{"compound": "KMn2SnBr8", "space_group": "P-3", "method": "hybrid DFT (HSE06)", "largest magnitude of the magnetisation integrated over one Mn-centred atomic sphere [Bohr magnetons]": 4.34, "largest magnitude of the magnetisation integrated over one Sn-centred atomic sphere [Bohr magnetons]": 0.21}
{"compound": "C8H16Br2CuN8O2", "space_group": "P2_1/c", "method": "hybrid DFT (HSE06)", "largest magnitude of the magnetisation integrated over one Cu-centred atomic sphere [Bohr magnetons]": 0.65}
{"compound": "Cu3TiS4", "space_group": "I-42m", "method": "hybrid DFT (HSE06)", "largest magnitude of the magnetisation integrated over one Cu-centred atomic sphere [Bohr magnetons]": 0.23}
{"compound": "LiTlCoF6", "space_group": "P4_2nm", "method": "hybrid DFT (HSE06)", "largest magnitude of the magnetisation integrated over one Co-centred atomic sphere [Bohr magnetons]": 2.66}
{"compound": "K2Cu3As4O12", "space_group": "C2/m", "method": "hybrid DFT (HSE06)", "largest magnitude of the magnetisation integrated over one Cu-centred atomic sphere [Bohr magnetons]": 0.76}
{"compound": "CoSbAsO6", "space_group": "P-31c", "method": "hybrid DFT (HSE06)", "largest magnitude of the magnetisation integrated over one Co-centred atomic sphere [Bohr magnetons]": 2.69}
{"compound": "Tl4Cu3F10", "space_group": "I4/mmm", "method": "hybrid DFT (HSE06)", "largest magnitude of the magnetisation integrated over one Cu-centred atomic sphere [Bohr magnetons]": 0.86}
{"compound": "Sr2Cu3O4I2", "space_group": "I4/mmm", "method": "hybrid DFT (HSE06)", "largest magnitude of the magnetisation integrated over one Cu-centred atomic sphere [Bohr magnetons]": 0.73}
{"compound": "Cs2RbCrCl6", "space_group": "Fm-3m", "method": "hybrid DFT (HSE06)", "largest magnitude of the magnetisation integrated over one Cr-centred atomic sphere [Bohr magnetons]": 2.75}
{"compound": "Mg30CoAlO32", "space_group": "P4/mmm", "method": "hybrid DFT (HSE06)", "largest magnitude of the magnetisation integrated over one Co-centred atomic sphere [Bohr magnetons]": 1.85}
{"compound": "RbCr2F7", "space_group": "P2/m", "method": "hybrid DFT (HSE06)", "largest magnitude of the magnetisation integrated over one Cr-centred atomic sphere [Bohr magnetons]": 2.35}
{"compound": "Na3Y2MnO6", "space_group": "C2/m", "method": "hybrid DFT (HSE06)", "largest magnitude of the magnetisation integrated over one Mn-centred atomic sphere [Bohr magnetons]": 3.40}